Simulation summary

rev-vdW-DF2 gives an adlayer of CH on silicon-terminated RhSi (011) of MnP prototype (lattice constants b < a < c) (1.58 nm² cell) a work function for an areal density of 0.6 adsorbates per nm² of 4.73 eV and a mean net charge per adsorbate from Bader analysis, coverage 0.6 per nm² of -1.29 e. r2SCAN+rVV10 predicts that a fully strained (unrelaxed in-plane) epitaxial Ru layer on Ir(110) (3 monolayers) has a workfunction of 4.47 eV, a minimum first-layer–substrate Ir distance of 2.69 angstrom, a QTAIM (Bader) charge per atom of the first layer of 0.20 e, a magnitude of the Hirshfeld spin moment per top-layer atom of 0.18 μ_B and a d-band center of the topmost atomic layer (E_F = 0) of -1.52 eV. rev-vdW-DF2 predicts that an adlayer of MoCp on Si-terminated hexagonal MoSi2(10-11) (1.07 nm² cell) (remark: the surface itself rearranges; may be far too high, as forms that rebuild the surface were set aside) has a work function for an areal density of 5.6 adsorbates per nm² of 3.94 eV and a mean net charge per adsorbate from Bader analysis, coverage 5.6 per nm² of 0.13 e. rev-vdW-DF2 predicts that Cu(111) slab with a BH adsorbate layer (0.9 nm² cell) has a work function for an areal density of 1.1 adsorbates per nm² of 5.09 eV, a mean net charge per adsorbate from Bader analysis, coverage 1.1 per nm² of -0.03 e, a work function for an areal density of 6.7 adsorbates per nm² of 5.08 eV, a mean net charge per adsorbate from Bader analysis, coverage 6.7 per nm² of -0.11 e, a work function for an areal density of 11.1 adsorbates per nm² of 5.62 eV and a mean net charge per adsorbate from Bader analysis, coverage 11.1 per nm² of -0.11 e. rev-vdW-DF2 gives an adlayer of atomic O on Mo/N-terminated β-Mo2N(001) (1.08 nm² cell) (remark: the surface itself rearranges) a work function for an areal density of 13.0 adsorbates per nm² of 6.35 eV and a mean net charge per adsorbate from Bader analysis, coverage 13.0 per nm² of -0.88 e. rev-vdW-DF2 predicts that Co(0001) slab with a CH3C adsorbate layer (0.85 nm² cell) has a work function for an areal density of 9.4 adsorbates per nm² of 3.34 eV, a mean net charge per adsorbate from Bader analysis, coverage 9.4 per nm² of -0.42 e, a work function for an areal density of 10.6 adsorbates per nm² of 3.29 eV and a mean net charge per adsorbate from Bader analysis, coverage 10.6 per nm² of -0.41 e. r2SCAN+rVV10 gives pseudomorphic V on Ta(110) (2 monolayers) a workfunction of 3.65 eV, a minimum first-layer–substrate Ta distance of 2.70 angstrom, a QTAIM (Bader) charge per atom of the first layer of 0.14 e, a magnitude of the Hirshfeld spin moment per top-layer atom of 2.33 μ_B and a d-band center of the topmost atomic layer (E_F = 0) of 0.79 eV. rev-vdW-DF2 gives Ir(111) slab with a CN adsorbate layer (1.03 nm² cell) a work function for an areal density of 9.7 adsorbates per nm² of 8.55 eV, a mean net charge per adsorbate from Bader analysis, coverage 9.7 per nm² of -0.34 e, a work function for an areal density of 10.7 adsorbates per nm² of 9.11 eV, a mean net charge per adsorbate from Bader analysis, coverage 10.7 per nm² of -0.30 e, a work function for an areal density of 11.6 adsorbates per nm² of 9.23 eV and a mean net charge per adsorbate from Bader analysis, coverage 11.6 per nm² of -0.27 e.